Simulation summary

- O4SnZr (C2): DFT-PBEsol (remark: doubtful) directional harmonic mean hole mass ⟨1/mh*⟩⁻¹ 3.288 m0